Simulation summary

V2Pd9Ni in P4/mmm / PBEsol / density of states N(E) averaged over approximately EF ± 0.4 eV: 1.238 states/eV per atom / spin polarisation in the vicinity of the Fermi level: 12.27 % / maximum atom-resolved spin moment: 0.201 μ_B
Ni6CuAgAl4 in I4/mmm / LDA / density of states N(E) averaged over approximately EF ± 0.4 eV: 0.466 states/eV per atom / energy relative to the composition-weighted average of Ni3CuAl2 and Ni3AgAl2 in their P4/mmm forms: 20.03 meV/atom
ordered Ga0.2Al0.8P0.4As0.6 in R3m / r²SCAN / lattice parameter a: 3.956 Å / lattice parameter c: 48.44 Å
Rh4NiZnIn2 in P4/mmm / r²SCAN / density of states N(E) averaged over approximately EF ± 0.4 eV: 0.515 states/eV per atom / spin polarisation in the vicinity of the Fermi level: -52.90 % / maximum atom-resolved spin moment: 1.152 μ_B
Al2PSb in I-42d, (110) surface, 6.2 Å film / HSE06 / conduction band minimum below the vacuum level: 4.91 eV
LaAl3Si in I4mm, neutral aluminum on the silicon site, 25-atom cell, from the pure elements / r²SCAN+rVV10 (remark: doubtful: it includes the strain energy of another functional's geometry) / formation energy E_f: 0.10 eV
Sr2Ca4La in P3m1, (11-20) surface plane, 3.9 Å film / HSE06 (remark: doubtful: it includes the strain energy of another functional's geometry) / γ_surf: 0.51 J/m²
PtTe in R-3m, substitutional arsenic on the tellurium site, 1 in 14 / HSE06+D3(BJ) (remark: doubtful) / substitutional energy: 0.54 eV